First-principles data

DFT-r2SCAN gives half-Heusler ScPdSb [F-43m] (at 600 K) a wavenumber below which vibrational modes carry 50% of the heat current of 65 1/cm and a wavenumber below which vibrational modes carry 90% of the heat current of 114 1/cm.
DFT-r2SCAN predicts that BaGa4O7 [P63/m] (at 300 K) has a wavenumber below which vibrational modes carry 50% of the heat current of 55 1/cm and a wavenumber below which vibrational modes carry 90% of the heat current of 218 1/cm.
r2SCAN+rVV10 gives AgCaLaTe3 [P21/m, no. 11] (at T = 300 K) a wavenumber below which vibrational modes carry 50% of the heat current of 32 1/cm and a wavenumber below which vibrational modes carry 90% of the heat current of 102 1/cm.
DFT-r2SCAN gives Gd5La3O12 [I212121, no. 24] (at T = 300 K) a wavenumber below which vibrational modes carry 50% of the heat current of 43 1/cm and a wavenumber below which vibrational modes carry 90% of the heat current of 99 1/cm.
DFT-r2SCAN predicts that NTi (at T = 300 K) has a wavenumber below which vibrational modes carry 50% of the heat current of 165 1/cm and a wavenumber below which vibrational modes carry 90% of the heat current of 214 1/cm.
r2SCAN+rVV10 predicts that Bi4MgTe7 [P-3m1, no. 164] (at T = 300 K) has a wavenumber below which vibrational modes carry 50% of the heat current of 26 1/cm and a wavenumber below which vibrational modes carry 90% of the heat current of 79 1/cm.
DFT-r2SCAN predicts that monoclinic Cu2GeS3 (at T = 300 K) has a wavenumber below which vibrational modes carry 50% of the heat current of 37 1/cm and a wavenumber below which vibrational modes carry 90% of the heat current of 64 1/cm.
r2SCAN+rVV10 predicts that BaGaSb [P3m1, no. 156] (at T = 300 K) has a wavenumber below which vibrational modes carry 50% of the heat current of 54 1/cm and a wavenumber below which vibrational modes carry 90% of the heat current of 90 1/cm.